First-principles data

r²SCAN+rVV10 run on atomic O adsorbed on 4H-SiC(000-1), with one H on each top C atom, coverage 1.02 per nm², reacted: OH (with H from the surface, on C) (remark: not checked against measurements; other products may be lower) finished: adsorption energy of the reacted state relative to the gas-phase molecule (negative if exothermic) = -3.88 eV
r2SCAN run on TiSi2 (Fddd), interstitial C, most stable site, C next to 4 Si finished: Bader charge on C = -2.60 e, volume of the C atom's Bader basin = 13.5 Å³
transition-state theory on r²SCAN+rVV10 run on otherwise H-saturated Si(001)(2×1), reaction SiH2Cl2(g) → SiH2Cl* + Cl* (dissociative adsorption) at the two atoms of one dimer (bare Si and bare Si), 2.36 nm² simulation cell (remark: this method missed its lab check on barriers) finished: log10 of the rate constant in s⁻¹ from the adsorbed state at 800 °C = 11.6, log10 of the rate constant in s⁻¹ from the adsorbed state at 1000 °C = 11.7
r²SCAN+rVV10 run on an antiparallel bilayer of MoSe2 in AbA CbC stacking, sites lettered from the bottom, anions in capitals finished: van der Waals gap (distance between facing atomic planes) = 3.350 Å, ω_shear (rigid layers) = 12.0 cm^-1, interlayer breathing mode of rigid layers = 26.2 cm^-1
r2SCAN run on amorphous In-Ga-Zn oxide (In:Ga:Zn = 1:2:1), O atom (bonded to 3 In and 1 Zn; 2.93 Å from the defect) at an O vacancy (charge 0; the missing O was bonded to 3 In and 1 Ga; nearest metals In at 1.3 Å, Ga at 2.0 Å, In at 2.4 Å, In at 2.5 Å and Zn at 3.1 Å) (remark: not checked against measurements; a learned potential made the glass; with the core hole its sign may differ) finished: initial-state O 1s core-level binding energy shift relative to the O average in the defect-free film = 0.21 eV, initial-state ΔBE(O 1s) vs. the same atom without the defect = -0.05 eV
rev-vdW-DF2 run on dissociation of cyclo[CH(O)CH2CH2CHCHCH2CH2CH]* into COD* and O* on the Ir(211) surface, cod: 1,5-cyclooctadiene finished: transition-state O–C bond length for the bond being broken = 2.09 Å, modulus of the imaginary harmonic frequency of the transition structure on a rigid slab = 369 cm^-1, net Bader charge of the adsorbate at the transition state = -0.57 e, ZPE correction to Ea,fwd = -0.06 eV
r²SCAN+rVV10 + transition-state theory with a kT/h prefactor run on intact In–O bond near the amorphous Al2O3/amorphous In3GaZn2O8 interface, 3.3 Å into the amorphous In3GaZn2O8 from interface 2, total charge 0, reaction: among the atoms of In-O + HF, a step that breaks Zn-O and O-H and forms Zn-O, Zn-O and O-H (remark: one path at one site in one model; a more direct path may be much lower; not checked against measurements) finished: log10 of the ZPE-corrected forward rate constant in s⁻¹ at 125 °C = 0.4, log10 of the ZPE-corrected forward rate constant in s⁻¹ at 400 °C = 5.7, common logarithm of the zero-point-corrected back-reaction rate in s⁻¹ at 125 °C = -4.0, common logarithm of the zero-point-corrected back-reaction rate in s⁻¹ at 400 °C = 3.1
optB86b-vdW run on antiparallel heterobilayer of PtSe2 on HfS2 undergoing interlayer sliding from AbC AcB to AbC BaC, stacking sequence read from the bottom up, capital letters denote anions, lattice-matched by strain (remark: not checked against measurements) finished: lattice const. = 3.659 Å, change in the electrostatic potential jump, upper minus lower vacuum = -96.5 mV, half the magnitude of the change in 2D out-of-plane polarization on switching = 0.427 pC/m